Within PBE0-D3(BJ)//ωB97X-D3(BJ), gaseous BCl3(NH3) (name: amminetrichloroboron) (remark: not checked against measurements; the ion is at best metastable; a dipole-bound anion wouldn't show in this basis) is found to have an AEA (anion consists of loosely bound fragments) of -0.18 eV.

gaseous CHFClBr (name: bromochlorofluoromethane) was studied in r2SCAN-D4//ωB97X-D3(BJ) (remark: not checked against measurements), where its AEA (anion consists of loosely bound fragments) equals 1.21 eV.

gaseous RhH(OAc) (name: (acetato)hydridorhodium) was studied in ωB97M-V//ωB97X-D3(BJ) (remark: not checked against measurements), where its adiabatic electron affinity (AEA) equals 1.75 eV.

Within CCSD(T)//ωB97X-D3(BJ), gaseous CH2=CMeCOOMe (name: methyl methacrylate) (remark: the ion is at best metastable) is found to have an adiabatic electron affinity (AEA) of -0.22 eV.

gaseous TaCl3(NMe2) (name: trichloro(dimethylamido)tantalum) was studied in B2GP-PLYP-D3(BJ)//ωB97X-D3(BJ) (remark: not checked against measurements; a ground state's spin is unsure), where its adiabatic electron affinity (AEA) equals 1.00 eV and its E(neutral) − E(anion) at the anion's equilibrium geometry equals 1.58 eV.

gaseous CHF2OCF2 was studied in ωB97M-V//ωB97X-D3(BJ) (remark: not checked against measurements), where its adiabatic electron affinity (AEA) equals 2.17 eV.

Within ωB97M-V//ωB97X-D3(BJ), gaseous SiMe2F (name: fluorodimethylsilicon) is found to have an adiabatic electron affinity (AEA) of 1.23 eV.

Within ωB97M-V//ωB97X-D3(BJ), gaseous BH2(py) (name: dihydrido(pyridine)boron) (remark: not checked against measurements) is found to have an adiabatic electron affinity (AEA) of 0.42 eV.

Within ωB97M-V//ωB97X-D3(BJ), gaseous SiMe2(Me-amd) (name: (N,N'-dimethylacetamidinato)dimethylsilicon) (remark: not checked against measurements) is found to have an adiabatic electron affinity EA_ad (anion undergoes rearrangement) of 0.82 eV.

Within CCSD(T)//ωB97X-D3(BJ), gaseous Ta(NH2)4 (name: tetraamidotantalum) (remark: not checked against measurements; the ion is at best metastable) is found to have an adiabatic electron affinity (AEA) of 0.01 eV and an E(neutral) − E(anion) at the anion's equilibrium geometry of 0.68 eV.

Within r2SCAN-D4//ωB97X-D3(BJ), gaseous Mo(NCMe) (name: (acetonitrile)molybdenum) (remark: not checked against measurements; a ground state's spin is unsure) is found to have an adiabatic electron affinity (AEA) of 0.67 eV and an E(neutral) − E(anion) at the anion's equilibrium geometry of 0.69 eV.

Within ωB97M-V//ωB97X-D3(BJ), gaseous SbCl2(OH2) (name: aquadichloroantimony) (remark: not checked against measurements; a ground state's spin is unsure) is found to have an AEA (anion consists of loosely bound fragments) of 2.08 eV.